crystal	symmetry	case	theory	result
YIn4N5	I4/m	-	PBE	average volume per atom 13.4 A^3/atom
hexagonal NbPCl	P-6m2	-	PBE+D3(BJ)	density of states within about 0.4 eV of the Fermi energy 0.646 states/eV per atom
VOCl	-	freestanding sheet, -2% in-plane biaxial strain	vdW-DF-C09	density of states within about 0.2 eV of the Fermi energy 0.981 states/eV per atom; spin polarisation in the vicinity of the Fermi level 100 %; largest atomic spin magnetic moment 1.891 μB; E(ε) − E(0) 6.480 meV/atom; mean normal membrane stress (tension positive) -1.712 N/m
tetragonal Mg2PbP2	P-4m2	-	LDA	lowest zone-center optical phonon frequency (negative if imaginary) 74.78 cm-1
orthorhombic TaW3S8	Pmm2	-	GFN1-xTB (tight binding)	lowest zone-center optical phonon frequency (negative if imaginary) 20.90 cm-1
hexagonal W3MoS8	P-6m2	at a pressure of 3 GPa	GFN1-xTB (tight binding)	electron effective mass 0.95 m0
monoclinic SrAgCrF7	C2	-	PBE+U	largest atomic spin magnetic moment 2.900 μB
monoclinic NbWV2O8	P2/m	uniaxial strain ε = -1% along [100]	PBE	net spin moment 0.35 Bohr magnetons per atom
AuIn3	P42/mnm	-	PBEsol	density of states within about 0.4 eV of the Fermi energy 0.427 states/eV per atom
tetragonal HfZrO4	I4_1/a	-	HSE06@PBE	computed band gap Eg 6.28 eV
rhombohedral BiFe2AlO6	R3	-	PBE	a-axis lattice constant 5.255 angstrom; c-axis length 14.14 angstrom; density 6.535 g cm⁻³; average nearest-neighbor distance 1.981 angstrom; shortest bond length from Al to its first coordination sphere 1.952 angstrom; longest Al bond length in the first coordination shell 1.966 angstrom
trigonal Zr2Nb4C3N3	P3m1	-	MACE-MPA-0 (machine-learned potential)	shear modulus (VRH average) 147.6 GPa; isotropic Young's modulus in the Voigt–Reuss–Hill (VRH) scheme 380.0 GPa; second-order elastic constant C11 512.8 GPa; second-order elastic constant C12 193.1 GPa; second-order elastic constant C13 192.9 GPa; second-order elastic constant C33 493.3 GPa